At the r²SCAN+rVV10 level, NbTiSe3Te in P3m1 (biaxially strained by -1.5% in the (0001) plane) shows an energy relative to the unstrained structure of 6.216 meV per atom and an average in-plane normal stress (+ tensile, − compressive) of -2.704 GPa.